1. tetragonal ZrMnFePt₅ in I4mm, #107: r²SCAN density 15.94 g/cm³, energy above competing phases 47 meV/atom, cohesive energy 6.04 eV/atom, states at Fermi level 0.40 per eV per atom
2. tetragonal ordered YSb₀.₅As₀.₅ in I4₁/amd, #141: r2SCAN+rVV10 net moment 0.0 μB per atom
3. trigonal ScIr₂C₂ in P3̄m1, #164: r²SCAN net moment 0.0 μB per atom
4. monoclinic FrTlLu₂Se₄ in P2/m, #10: HSE06 with spin-orbit coupling excess of the least direct gap over the band gap by HSE06 with spin-orbit coupling 0.56 eV, narrowing of HSE06's band gap by spin-orbit coupling 0.31 eV